Simulation summary

| Crystal | Symmetry | Case | Functional | Remark | Result |
|---|---|---|---|---|---|
| orthorhombic BaBr2 | - | at 4 GPa | GGA-PBEsol | - | ε(0) 8.4 |
| cadmium zinc sulfide (CdZnS2) | R3m | -1.5% biaxial strain in the (10-10) plane | GGA-PBEsol | - | volume 21.6 A^3/atom |
| RuCuGa4 | Pmmm | -0.75% biaxial strain in the (001) plane | PBE+rVV10L | - | electronic density of states near the Fermi level (within about 0.2 eV) 0.349 states/eV per atom |
| Ga3Sb3Se4Te5 | Cm | - | PBE+D3(BJ) | - | ΔEf -0.22 eV/atom |
| MnNiCr2O6 | R3 | - | PBE+U | - | magnetization M 1.10 μB per atom |
| hafnium titanium selenide (HfTi2Se6) | - | 2D sheet, +1.2% uniaxial strain in its plane, at right angles to a shortest lattice vector | HSEsol | doubtful: the step to a band edge, which was taken from another method's bands, may not hold here | electron affinity χ 5.17 eV |
| titanium niobium molybdenum nitride (TiNb2MoN4) | P2/m | - | GGA-PBEsol | - | volume 10.1 A^3/atom |
| Cs2YAsSe | P-6m2 | -1% biaxial strain in the (0001) plane | GGA-PBE | - | calculated band gap 0.18 eV |
| Ta2SiGe | Pmm2 | +0.5% uniaxial strain along [010] | PET-OMAD-S (machine-learned potential) | - | wavenumber of the lowest-lying optical phonon at the Brillouin zone centre (negative if imaginary) 123.3 cm^-1 |
| Ta-Mo compound Ta3Mo | P4/mmm | -1.5% biaxial strain in the (001) plane | LDA | - | out-of-plane strain normal to (001) 1.579 % |
| Cu2TeSe | P-6m2 | - | GGA-PBEsol | - | electronic density of states near the Fermi level (within about 0.4 eV) 0.349 states/eV per atom |
| Sc2GaAlO6 | R3 | -1.5% biaxial strain in the (0001) plane | HSEsol | - | calculated Eg (direct) 6.453 eV |